Computed values

Task: estimate the r2SCAN result for the neutral vanadium vacancy (Vac(V)) in V2Te3 (No. 167) (30-atom simulation cell, Te-rich chemical potentials).
Answer: ΔE_f 0.72 eV

Q: What does r2SCAN give for a neutral Zn vacancy in Zr3Co2Zn (P4/mmm) (24-atom cell, from the pure elements) (remark: doubtful: the cells may be in different spin or electronic states, so their differences needn't come from the stated change)?
A: The ΔE_f is -1.28 eV.

Q: What does MACE-MPA-0 (machine-learned potential) give for As at the Si position (AsSi) in Co2MnSi (No. 123) (on 1 of 8 sublattice sites)?
A: The substitution energy E_sub is 1.21 eV.

Task: estimate the r²SCAN+D3(BJ)-ATM result for the (010) surface of CaNbBi2O8 (Cmmm) (10.7 Å film).
Answer: γ_surf 0.74 J/m²

Task: estimate the r²SCAN+D3(BJ) result for IrGe (No. 62).
Answer: average DOS within approximately ±0.2 eV of the Fermi level 0.528 states/eV per atom

Task: estimate the PBEsol result for CsTiO6I (P312) (remark: doubtful).
Answer: directional harmonic mean hole mass ⟨1/m_h*⟩⁻¹ 1.821 mₑ

Task: estimate the r2SCAN result for a neutral Al-on-Au antisite (8-fold site) in Ca2Au3Zn4Al (P-4m2) (30-atom cell).
Answer: average DOS within approximately ±0.4 eV of the Fermi level 0.399 states/eV per atom

Task: estimate the r2SCAN result for Mn at the vanadium position (Mn(V)) (8-fold site) in V5CAs3 (No. 193) (on 1 of 20 sublattice sites).
Answer: substitution energy E_sub 0.42 eV